## gas-phase reaction HfCl3(Me-amd) → HfCl2(Me-amd) + Cl, Me-amd: N,N'-dimethylacetamidinato
ωB97M(2)//PBE0-D3(BJ) results
remark: not checked against measurements
bond dissociation enthalpy (BDE) at 298 K: 503.1 kJ/mol

## gas-phase reaction GaCl2(NiPr2) → GaCl2 + NiPr2
PBE0-D3(BJ) results
remark: not checked against measurements
bond dissociation enthalpy (BDE) at 298 K: 292.1 kJ/mol
entropy of reaction at 298 K and 1 bar: 199 J/(mol K)

## gas-phase reaction BH2(NH2) → BH2 + NH2
ωB97M(2)//PBE0-D3(BJ) results
remark: not checked against measurements
bond dissociation enthalpy (BDE) at 298 K: 598.0 kJ/mol

## gas-phase reaction Mg(guan)2 → Mg(guan) + guan, guan: N,N'-diisopropyl-2-dimethylamidoguanidinato
ωB97M(2)//PBE0-D3(BJ) results
remark: not checked against measurements
bond dissociation enthalpy (BDE) at 298 K: 434.9 kJ/mol